Computed values

When the (11-20) surface of LaRhP [P63/mmc] (6.1 Å film) is calculated with r2SCAN meta-GGA, the E_vac − E_F is 3.30 eV.
We ran r2SCAN+rVV10 on the Pd_Co defect in hexagonal Fe2Co [P-6m2] (1 in every 18 substituted) and found that its density of states N(E) averaged over approximately E_F ± 0.4 eV is 0.946 states/eV per atom, its spin polarization ratio near the Fermi energy is -71.24 %, its total spin moment per cell is 128.8 Bohr magnetons and its largest local magnetic moment (spin contribution) is 2.849 Bohr magnetons.
When the neutral V_Al defect in D019 trinickel aluminide (24-atom supercell, Ni-rich conditions) is calculated with r2SCAN meta-GGA, the formation energy is 2.00 eV.
When hexagonal Hf2CSb [P6_3/mmc] is calculated with r2SCAN meta-GGA, the V/N is 17.3 Å³/atom.
We ran DFT (PBEsol) on the Co_Cu defect in stannite copper zinc tin sulphide (1 in every 8 substituted) and found that its substitutional energy is 0.84 eV.
We ran PBEsol+DMFT on F substituting for O (next to 1 Cu and 1 Mo) in CuMoO4-III [P-1] (1 in 16) (remark: not the ground state) and found that its largest long-lived d-shell local moment in the paramagnetic state is 0.927 Bohr magnetons and its highest instantaneous on-site magnetic moment of the d electrons is 1.633 Bohr magnetons.
We ran rMS-RPBEl on the (100) surface of tetragonal LaCu2GaSn [P4/nmm] (10.9-Å-thick slab) and found that its density of states N(E) averaged over approximately E_F ± 0.2 eV is 0.608 states/eV per atom.
When the I_Te defect in tetragonal Cu2SiTe4 [I-42m] (12.5% I substitution) is calculated with r2SCAN meta-GGA, the unit-cell edge length a is 5.968 Å, the unit-cell parameter c is 11.16 Å, the average distance from the dopant site to its 3 nearest neighbors is 2.661 Å and the change in cell volume per atom is 2.426 %.
We ran r2SCAN+D3(BJ) on the Sb_Te defect (3-fold site) in rhombohedral dibismuth tritelluride (1 in every 21 substituted) and found that its substitutional energy is 1.07 eV.
When the (100) surface of Ca3PdZn8 [C2/m] (13.1 Å film) is calculated with EV93, the E_vac − E_F is 2.83 eV.
We ran WC on Ti2NbRu6Al3 [C2/m] and found that its density of states N(E) averaged over approximately E_F ± 0.4 eV is 0.697 states/eV per atom.
We ran BEEF-vdW on Ta7Mo [Pmmm] and found that its density of states N(E) averaged over approximately E_F ± 0.4 eV is 1.177 states/eV per atom.
We ran DFT (PBEsol) on Ga3Bi [P63/mmc] and found that its V/N is 21.8 Å³/atom.
We ran HSE06 hybrid DFT on the neutral V_Mo defect (site 3 of 3) in monoclinic Nb6Mo5Al [C2/m] (supercell of 24 atoms) and found that its density of states N(E) averaged over approximately E_F ± 0.4 eV is 0.577 states/eV per atom.
When the Ga_Al defect in tetragonal Sc9ZrAl2 [P4/mmm] (1 in every 4 substituted) is calculated with DFT-LDA, the density of states N(E) averaged over approximately E_F ± 0.4 eV is 1.346 states/eV per atom.
We ran r2SCAN meta-GGA on WCr5 [P-1] and found that its V/N is 12.2 Å³/atom.
When the (11-20) surface of HgBi2 [P-3m1] (9.0 Å film) is calculated with v2-sregTM, the calculated E_g (direct) is 0.694 eV.
We ran OFR2 on trigonal Ru5Ir3AgCu [P3m1] and found that its density of states N(E) averaged over approximately E_F ± 0.4 eV is 0.998 states/eV per atom, its spin polarization ratio near the Fermi energy is 0.74 % and its largest local magnetic moment (spin contribution) is 0.716 Bohr magnetons.
When the In_V defect in orthorhombic Ti2VO6 [C222] (1 in every 4 substituted) is calculated with HSE06 hybrid DFT, the density of states N(E) averaged over approximately E_F ± 0.4 eV is 0.000 states/eV per atom, the total spin moment per cell is 2 Bohr magnetons and the largest local magnetic moment (spin contribution) is 1.512 Bohr magnetons.
When the (110) surface of Y5ScAl4 [P4/mmm] (7.5 Å film) is calculated with DFT (PBEsol), the density of states N(E) averaged over approximately E_F ± 0.2 eV is 1.268 states/eV per atom.
We ran DFT (PBEsol) on the Ta_Ti defect in orthorhombic Ti2Co3Al [Cmmm] (1 in every 8 substituted) and found that its density of states N(E) averaged over approximately E_F ± 0.4 eV is 0.821 states/eV per atom, its spin polarization ratio near the Fermi energy is 15.85 %, its total spin moment per cell is 7.8 Bohr magnetons and its largest local magnetic moment (spin contribution) is 0.766 Bohr magnetons.
We ran PBEsol+DMFT on trigonal Pd2PtF9 [P321] and found that its largest long-lived d-shell local moment in the paramagnetic state is 0.925 Bohr magnetons, its highest instantaneous on-site magnetic moment of the d electrons is 1.417 Bohr magnetons and its ratio of the quasiparticle effective mass to the band mass is 3.726.
We ran r2SCAN+SOC on the (10-10) surface of hexagonal Mg3La3Au2In [P-62m] (19.6-Å-thick slab) and found that its density of states N(E) averaged over approximately E_F ± 0.2 eV is 0.726 states/eV per atom.
We ran DFT-LDA on the P_S defect (site 3 of 3) in rhombohedral cadmium monosulfide [R3m] (1 in every 12 substituted) (remark: doubtful: it includes the strain energy of another functional's geometry) and found that its substitutional energy is 2.40 eV.